Computed values

formula & system & method & result \\
\hline
NH2 on O/Ru(0001) at an O precoverage of 5.9 atoms/nm² & slab area 1.02 × 10⁻¹⁴ cm² per cell & rev-vdW-DF2 & shortest bond from adsorbate N to surface Ru 2.12 Å; longest N-H bond length within the adsorbate 1.03 Å \\
clean InP(001)-(2×4) in the mixed-dimer model & reaction CBr4(g) → CBr3* + Br* (dissociative adsorption; CBr3 goes to the In atom and Br to the P atom) at the two atoms of one dimer (bare In and bare P), slab model with a 2.77 nm² lateral cell & r²SCAN+rVV10 & Bader charge of the reacting In atom at the transition state 0.53 e; Bader charge of the reacting P atom at the transition state -0.69 e; Bader charge of the reacting C atom at the transition state -0.07 e; Bader charge of the reacting Br atom at the transition state -0.15 e \\